Calculations on the (311) surface of L12 TiPd3 (space group Pm-3m) (7.0 Å film) with LDA (remark: doubtful: it includes the strain energy of another functional's geometry) yield a surface energy of 2.49 J/m2.
Calculations on a neutral Mo interstitial (Mo_i) in Pd12Mo (space group Im-3) (26-atom supercell, Pd-rich conditions) with BEEF-vdW (remark: doubtful: it includes the strain energy of another functional's geometry) yield a formation energy of 3.20 eV.
With PBEsol, we obtain for La4GeSb (space group P21/m) (remark: doubtful: it relaxed to a cell whose proportions differ from the given one's by over 8%) a volume of 30.7 Å³/atom.
Calculations on a neutral Ga vacancy defect (VGa) (site 4 of 5) in Ga5InP2As4 (space group Cm) (36-atom simulation cell, with respect to the elemental phases) with r2SCAN (remark: doubtful) yield a formation energy of 3.79 eV.
With HSE06, we obtain for a neutral As antisite on the Ti site (AsTi) in a sheet of Ti2SiAsTe2 (supercell of 24 atoms) a density of states within about 0.4 eV of the Fermi level of 0.267 states/eV per atom.
With rev-vdW-DF2, we obtain for a neutral Ir antisite on the In site (IrIn) in InIr2Sr2Si (space group P4mm) (supercell of 24 atoms) (remark: doubtful: the average over energy may be far from the value at the Fermi level itself, and can even change the other way) a density of states within about 0.4 eV of the Fermi level of 0.446 states/eV per atom.
Measurements on AlB2 (P6/mmm) find a = 3.01, c = 3.26 Å (AlB2 type). With r2SCAN, we obtain for AlB2 (space group P6/mmm) a lattice constant a of 2.994 Å and a lattice constant c of 3.268 Å.
With SevenNet-l3i5 (machine-learned potential), we obtain for V3GaN (space group Cmcm) a volume of 12.1 Å³/atom.